crystal	space group	system	method	relative DMFT spectral weight of the magnetic ions at the poorer gap edge (taken as 0 for no gap or a gap set by a wide band) [%]
VPd₆Sn	P4/mmm, no. 123	double counting: fixed, bands: r2scan, kelvin: 600	r2SCAN+DMFT at 600 K with a fixed double counting	0.00
FeCoAl₂	P4/mmm, no. 123	double counting: fixed, bands: r2scan, kelvin: 600	r2SCAN+DMFT at 600 K with a fixed double counting	0.00